{"formula": "MgCdSTe", "sg": "P3m1", "case": "+0.5% uniaxial strain along [0001]", "xc": "hybrid DFT (HSE06)", "remark": "without LO-TO splitting", "highest optical phonon frequency at Γ [cm⁻¹]": 342}
{"formula": "D019 WCo₃", "sg": "No. 194", "case": "biaxially strained by -3% in the (0001) plane", "xc": "HSEsol", "remark": "doubtful", "lowest q = 0 optical phonon frequency ν_opt (minus sign if imaginary) [cm⁻¹]": 119.8}
{"formula": "C3BrN", "sg": "P21/m", "case": "at 3 GPa", "xc": "rVV10", "lowest q = 0 optical phonon frequency ν_opt (minus sign if imaginary) [cm⁻¹]": 57.41}
{"formula": "GaBAs₂", "sg": "No. 156", "xc": "DFT (r2SCAN)", "computed minimum direct band gap [eV]": 0.442}
{"formula": "CsZnP", "sg": "P-6m2", "xc": "DFT (r2SCAN)", "ρ [g cm⁻³]": 4.492, "mean distance to the closest neighbouring atom [Å]": 2.828, "lattice constant a [Å]": 4.095, "unit-cell parameter c [Å]": 5.836, "mean bond length between the Cs site and its 12 nearest neighbours [Å]": 3.756}
{"formula": "ZnCdO₂", "sg": "No. 123", "xc": "RPA@r²SCAN", "alloy formation enthalpy from the Fm3̄m parent compounds ZnO and CdO [meV per atom]": 116.4}
{"formula": "Au₄Cu", "sg": "No. 139", "xc": "DFT-PBEsol", "density of states N(E) averaged over approximately E_F ± 0.2 eV [states/eV per atom]": 0.272, "Voigt–Reuss–Hill shear modulus [GPa]": 28.15, "Hill Young's modulus E_H [GPa]": 80.14, "ν_VRH": 0.423, "isotropic aggregate V_P [km/s]": 3.447, "shear sound speed (polycrystalline) [km/s]": 1.258}
{"formula": "Ca₂NiPtGa", "sg": "No. 44", "case": "under an applied pressure of 3 GPa", "xc": "DFT (r2SCAN)", "longest Ca–neighbour distance in the first coordination sphere [Å]": 3.514, "dilatation ΔV/V [%]": -3.637}
{"formula": "CsAlC₂O₆", "sg": "No. 148", "xc": "DFT-PBEsol", "single-crystal elastic constant C44 [GPa]": 16.67, "ν_VRH": 0.281, "isotropic aggregate V_P [km/s]": 5.447, "shear sound speed (polycrystalline) [km/s]": 3.008, "θ_D^el [K]": 424.3}
{"formula": "CaVZnF₆", "sg": "No. 149", "xc": "DFT-PBEsol", "net magnetic moment μ [μ_B/atom]": 0.33}
{"formula": "FrAlS₂", "sg": "No. 15", "xc": "r²SCAN+rVV10", "volume [Å³/atom]": 31.2}
{"formula": "beta-molybdenum digermanide", "sg": "No. 139", "case": "uniaxially strained by +1.6% along [001]", "xc": "DFT (LDA)", "lowest q = 0 optical phonon frequency ν_opt (minus sign if imaginary) [cm⁻¹]": 190.8}
{"formula": "InGa₃Al₂P₆", "sg": "No. 25", "xc": "TASK", "hole effective mass m_h* harmonically averaged over directions [m₀]": 0.387}
{"formula": "AgInSe₂O₈", "sg": "No. 12", "xc": "DFT (r2SCAN)", "computed band gap [eV]": 1.50}
{"formula": "Cu₄Hg₂SiGeS₈", "sg": "No. 6", "xc": "r²SCAN+SOC", "computed minimum direct band gap [eV]": 0.552}
{"formula": "La4SnGe3", "sg": "Cm", "case": "-2% biaxial strain in the (010) plane", "xc": "DFT (r2SCAN)", "lowest q = 0 optical phonon frequency ν_opt (minus sign if imaginary) [cm⁻¹]": 62.32}